DFT results

crystal, symmetry, case, functional, remark, result
langasite-type ZrGa₅La₃O₁₄, -, p-type transport, r²SCAN+SOC, -, Seebeck coefficient at 300 K (doping 1e+18 per cm³) 737 μV/K; Seebeck coefficient at 300 K (doping 1e+19 per cm³) 539 μV/K; Seebeck coefficient at 300 K (doping 1e+20 per cm³) 343 μV/K; Seebeck coefficient at 300 K (doping 1e+21 per cm³) 155 μV/K
W₂BaTeO₉, #4, CB electrons, r²SCAN+SOC, -, Seebeck coefficient at 300 K (doping 1e+18 per cm³) -733 μV/K; Seebeck coefficient at 300 K (doping 1e+19 per cm³) -534 μV/K; Seebeck coefficient at 300 K (doping 1e+20 per cm³) -338 μV/K; Seebeck coefficient at 300 K (doping 1e+21 per cm³) -149 μV/K
Al₄ThC₄, #87, CB electrons, HSE06+SOC, -, Seebeck coefficient at 300 K (doping 1e+18 per cm³) -522 μV/K; Seebeck coefficient at 300 K (doping 1e+19 per cm³) -328 μV/K; Seebeck coefficient at 300 K (doping 1e+20 per cm³) -148 μV/K; Seebeck coefficient at 300 K (doping 1e+21 per cm³) -25 μV/K
Mg2Ga2Se5, P-3m1, electrons, r²SCAN+SOC, "The undoped crystal's own electrons and holes change the coefficient by 10 μV/K or more up to 10¹⁸ per cm³ at 900 K, and the second set's often at heavier doping and lower temperature too. Those values hang on the gap, and on giving electrons and holes the same relaxation time. r2SCAN usually makes a gap too narrow. HSE06 gives these bands a gap of 1.24 eV", Seebeck coefficient at 300 K (doping 1e+18 per cm³) -262 μV/K; Seebeck coefficient at 300 K (doping 1e+19 per cm³) -101 μV/K; Seebeck coefficient at 300 K (doping 1e+20 per cm³) -26 μV/K
SrSnP₂O₈, #15, CB electrons, r²SCAN+SOC, -, Seebeck coefficient at 300 K (doping 1e+18 per cm³) -440 μV/K; Seebeck coefficient at 300 K (doping 1e+19 per cm³) -247 μV/K; Seebeck coefficient at 300 K (doping 1e+20 per cm³) -90 μV/K; Seebeck coefficient at 300 K (doping 1e+21 per cm³) -22 μV/K
LBO (LiB₃O₅), -, CB electrons, HSE06+SOC, -, Seebeck coefficient at 300 K (doping 1e+18 per cm³) -549 μV/K; Seebeck coefficient at 300 K (doping 1e+19 per cm³) -358 μV/K; Seebeck coefficient at 300 K (doping 1e+20 per cm³) -212 μV/K; Seebeck coefficient at 300 K (doping 1e+21 per cm³) -101 μV/K
B₄C, #8, p-type transport, r²SCAN+SOC, -, Seebeck coefficient at 300 K (doping 1e+18 per cm³) 435 μV/K; Seebeck coefficient at 300 K (doping 1e+19 per cm³) 242 μV/K; Seebeck coefficient at 300 K (doping 1e+20 per cm³) 88 μV/K; Seebeck coefficient at 300 K (doping 1e+21 per cm³) 59 μV/K
Mg2Si2As3P, C2, holes, HSE06+SOC, -, Seebeck coefficient at 300 K (doping 1e+18 per cm³) 384 μV/K; Seebeck coefficient at 300 K (doping 1e+19 per cm³) 207 μV/K; Seebeck coefficient at 300 K (doping 1e+20 per cm³) 117 μV/K; Seebeck coefficient at 300 K (doping 1e+21 per cm³) 72 μV/K
SrZrV2O8, P-3m1, electrons, r²SCAN+SOC, -, Seebeck coefficient at 300 K (doping 1e+18 per cm³) -589 μV/K; Seebeck coefficient at 300 K (doping 1e+19 per cm³) -392 μV/K; Seebeck coefficient at 300 K (doping 1e+20 per cm³) -211 μV/K; Seebeck coefficient at 300 K (doping 1e+21 per cm³) -78 μV/K
ScNb₃P₆O₂₄, #146, CB electrons, r²SCAN+SOC, "The electrons are so heavy that they may hop rather than move in bands, which the calculation assumes", Seebeck coefficient at 300 K (doping 1e+18 per cm³) -733 μV/K; Seebeck coefficient at 300 K (doping 1e+19 per cm³) -534 μV/K; Seebeck coefficient at 300 K (doping 1e+20 per cm³) -336 μV/K; Seebeck coefficient at 300 K (doping 1e+21 per cm³) -134 μV/K
NbLaBa₂O₆, #12, CB electrons, r²SCAN+SOC, -, Seebeck coefficient at 300 K (doping 1e+18 per cm³) -549 μV/K; Seebeck coefficient at 300 K (doping 1e+19 per cm³) -354 μV/K; Seebeck coefficient at 300 K (doping 1e+20 per cm³) -185 μV/K; Seebeck coefficient at 300 K (doping 1e+21 per cm³) -80 μV/K
CuMgYP₂, #156, p-type transport, HSE06+SOC, -, Seebeck coefficient at 300 K (doping 1e+18 per cm³) 431 μV/K; Seebeck coefficient at 300 K (doping 1e+19 per cm³) 238 μV/K; Seebeck coefficient at 300 K (doping 1e+20 per cm³) 82 μV/K; Seebeck coefficient at 300 K (doping 1e+21 per cm³) 27 μV/K